Calculated properties

We ran HSE on intermetallic Ti5AuIn4(101) (P4/mmm, no. 123) (slab thickness = 11.7 Å) and found that its work function is 3.61 eV.
When an atomically thin sheet of ScCl (scandium chloride) (R-3m, no. 166) (1 monolayer) is calculated with vdW-DF-C09, the work function is 4.48 eV.
When a (001)-oriented film of intermetallic SrNi2In2 (approximately 10 Å thick, indexed in the unit cell of the ordered structure) is calculated with mBEEF, the work function is 4.13 eV.
We ran WC on a (100)-oriented film of intermetallic Y8Ag2Ga (about 8 Å thick, orientation given in the ordered crystal's axes, with lithium in place of the outermost silver) and found that its work function is 2.34 eV.
When intermetallic LaAuGaAl2(100) (Imm2, no. 44) (slab thickness = 4.3 Å) is calculated with r2SCAN+SOC, the work function is 4.13 eV.
When the (100) surface of Ti2Ge (P4/nmm) (11.0 Å film) is calculated with GGA-PBEsol, the work function is 3.88 eV.
We ran r2SCAN+D3(BJ)-ATM+SOC on intermetallic Y6In5Ga(100) (Cmmm, no. 65) (slab thickness = 7.8 Å) and found that its work function is 3.78 eV.
When the (010) surface of Au4AgSn (C2/m) (13.2 Å film) is calculated with GGA-PBEsol, the work function is 4.91 eV.